DFT results

Fe2PdAg (space group Pmma, no. 51) by DFT-r2SCAN (remark: the magnetic order is undecided) => net spin moment 1.4 μB per atom
Mg2Al2C2S (space group R-3m) by r2SCAN+rVV10 => net spin moment 0.0 μB per atom
Y2ZnGeO6 (space group Pca21) by DFT-r2SCAN => net spin moment 0.0 μB per atom
Ni(OH)F (space group R3m, no. 160) by r2SCAN+U+rVV10 (remark: the magnetic order is undecided) => net spin moment 0.0 μB per atom